AlB3P2As2 (R3m, rhombohedral) by PBEsol (remark: doubtful: the gap is so narrow that the bands may be crossed or inverted) → computed direct band gap 1.400 eV
zincblende AlP (F-43m, cubic), (110) surface, t_film = 3.9 Å by LDA → computed direct band gap 2.319 eV [measured: bulk AlP (F-43m): smallest direct gap = 3.62 eV]